First-principles data

r2SCAN gives grain-boundary Pb in bcc Mo, S3 (112)[1-10] symmetric tilt boundary (substituting on the most open Mo site, one solute atom per 0.73 nm²) (remark: this method missed its lab check) a solute binding energy relative to a substitutional site in bulk Mo, negative if bound of -0.41 eV.